Computed values

Task: estimate the optB88-vdW result for the (1 1 0) face of GaAlN2 (space group P4/mmm) (16.6 Å thin film).
Answer: electron affinity (EA) 3.8 eV

Q: What does GGA-PBEsol give for the (010) surface of Ba2CuO3 (space group Immm) (8.2 Å film)?
A: The calculated E_gap is 0.6 eV.

Q: What does PBE+D3 give for an ultrathin sheet of SnSSe (space group P3m1) (2 ML)?
A: The energy of cleavage is 0.3 J/m^2.

Q: What does GGA-PBE give for a neutral vacant S site (site 1 of 7) in Mg8S7Se (space group P3m1) (supercell of 48 atoms)?
A: The calculated widest gap in the density of states around E_F is 2.220 eV and the calculated occupied-unoccupied gap is 2.220 eV.

Q: What does RPBE give for the (1 1 1) face of palladium (Pd) (space group Fm-3m) (4.5 Å thin film)?
A: The DOS within ~0.2 eV of E_F is 2.307 states/eV per atom.

Task: estimate the GGA-PBEsol result for the (0 1 0) face of TiTa (space group Cmmm) (6.9 Å thin film).
Answer: surface energy 2.3 J/m^2

Task: estimate the PET-OMat-S (machine-learned potential) result for the (1 1 0) face of LiMgPdHg (space group F-43m) (9.2 Å thin film).
Answer: surface energy 0.8 J/m^2

Task: estimate the GGA-PBE result for the (1 0 0) face of La4Y2O9 (space group C2/m) (13.5 Å thin film).
Answer: valence band maximum below the vacuum level 3.8 eV

Q: What does GGA-PBE give for the (11-20) face of MgCdSSe (space group P3m1) (6.3 Å thin film)?
A: The calculated smallest valence-to-conduction band gap at the same k-point is 2.416 eV.

Q: What does HSE06@PBE give for Al2AsP (space group P-4m2)?
A: The calculated E_gap is 1.9 eV.

Task: estimate the SCAN result for neutral O at an interstitial site in Al2CS (space group R3m) (28-atom cell, chemical potentials of the pure elements) (remark: doubtful: it includes the strain energy of another functional's geometry).
Answer: ΔE_f -1.7 eV

Q: What does r2SCAN+rVV10 give for a sheet of GeBiSbTe4 (space group R3m) (2 layers)?
A: The energy of cleavage is 0.4 J/m^2.